Calculated properties

With r2SCAN-D4//ωB97X-D3(BJ), we obtain for the gas-phase oxygen transfer Cu(hfac) + N2O → CuO(hfac) + N2 (hfac: hexafluoroacetylacetonate) (remark: the same calculation in ωB97M-V missed its lab check on activation energies; spin-contaminated; part of the path wasn't followed, so the barrier may be higher; a far lower saddle may exist) an enthalpy of activation at 298 K (singlet pathway, from separated reactants) of 32.2 kJ/mol. With PBE0-D3(BJ)//ωB97X-D3(BJ), we obtain for the gas-phase oxidative addition Ir(C2H4)(acac) + CH3OH → IrH(C2H4)(CH3O)(acac) (acac: acetylacetonate) (remark: the same calculation in ωB97M-V missed its lab check on activation energies) an enthalpy of activation at 298 K (singlet pathway, from separated reactants) of -55.9 kJ/mol. With PBE0-D3(BJ)//ωB97X-D3(BJ), we obtain for the gas-phase reaction (MeCp)Rh(1,3-chd) + CH₃SH → Rh(CH₃S)(1,3-chd) + MeCpH (MeCpH: 1-methylcyclopentadiene, chd: 1,3-cyclohexadiene) (remark: the same calculation in ωB97M-V missed its lab check on activation energies; the saddle lies below the separated products; part of the path wasn't followed, so the barrier may be higher) an enthalpy of activation at 298 K (singlet pathway, from separated reactants) of 64.5 kJ/mol. Calculations on the gas-phase addition reaction Ir[MeC(NMe)2](CO) + H₂O → IrH[MeC(NMe)2](OH)(CO) (Me-amd: N,N'-dimethylacetamidinate) with r2SCAN-D4//ωB97X-D3(BJ) (remark: the same calculation in ωB97M-V missed its lab check on activation energies) yield an enthalpy of activation at 298 K (singlet pathway, from separated reactants) of -62.9 kJ/mol. With PW6B95-D3(BJ)//ωB97X-D3(BJ), we obtain for the vapor-phase ligand metathesis of TaI₅ with GeH₄ giving TaHI₄ and GeH₃I (remark: not checked against measurements) an enthalpy of activation at 298 K (singlet pathway, from separated reactants) of 62.3 kJ/mol. Calculations on the gas-phase silylation Ru(CH₂CHCH₂)₂(COD) + SiH₄ → Ru(CH₂CHCH₂)(SiH₃)(COD) + CH₃CHCH₂ (cod: 1,5-cyclooctadiene) with PW6B95-D3(BJ)//ωB97X-D3(BJ) (remark: not checked against measurements; part of the path wasn't followed, so the barrier may be higher) yield an enthalpy of activation at 298 K (singlet pathway, from separated reactants) of 74.9 kJ/mol. With ωB97M-V//ωB97X-D3(BJ), we obtain for the gas-phase silylation Ti(CH3CH(CH3)O)4 + SiH4 → Ti(CH3CH(CH3)O)3(SiH3) + CH3CH(CH3)OH (remark: not checked against measurements) an enthalpy of activation at 298 K (singlet pathway, from separated reactants) of 158.9 kJ/mol. With r2SCAN-D4//ωB97X-D3(BJ), we obtain for the gas-phase abstraction Rh(MeCp)(chd) + CH3 → Rh(cyclo[C(CH2)CHCHCHCH])(chd) + CH4 (chd: 1,3-cyclohexadiene) (remark: the same calculation in ωB97M-V missed its lab check on activation energies) an activation enthalpy at 298 K relative to the separated reactants on the doublet surface of 27.1 kJ/mol. Calculations on the gas-phase reaction RuH(O)F₃ + H₂ → RuH₂(O)F₂ + HF with ωB97M-V//ωB97X-D3(BJ) (remark: this method missed its lab check on activation energies; a species has a lower, rearranged form) yield an enthalpy of activation at 298 K (singlet pathway, from separated reactants) of 106.6 kJ/mol. With ωB97M-V//ωB97X-D3(BJ), we obtain for the gas-phase ligand exchange B(CH3)3 + GeH4 → BH(CH3)2 + GeH3CH3 (remark: not checked against measurements) an enthalpy of activation at 298 K (singlet pathway, from separated reactants) of 139.7 kJ/mol. Calculations on the gas-phase reaction TaH₂Br₃ + H₂ → TaH₃Br₂ + HBr with PW6B95-D3(BJ)//ωB97X-D3(BJ) (remark: the same calculation in ωB97M-V missed its lab check on activation energies; the saddle lies below the separated products) yield an enthalpy of activation at 298 K (singlet pathway, from separated reactants) of 138.8 kJ/mol. With PW6B95-D3(BJ)//ωB97X-D3(BJ), we obtain for gas-phase CH₄ activation by Co(CO)₃ through oxidative addition to yield CoH(CH₃)(CO)₃ (remark: the same calculation in ωB97M-V missed its lab check on activation energies) an activation enthalpy at 298 K relative to the separated reactants on the doublet surface of 96.5 kJ/mol.